First-principles data

## hexagonal ScTe (P6_3/mmc)
PBEsol results
N(E) within ~0.4 eV of EF: 0.561 states/eV per atom

## trigonal Ga4Al2N3P3 (P3m1), S_P (site 1 of 3), substituted fraction x = 1/9
PBE results
a-axis length: 3.521 Å
c lattice constant: 17.61 Å
mean distance between the dopant and its 4 nearest neighbours: 2.381 Å
relative change in volume per atom: 0.679 %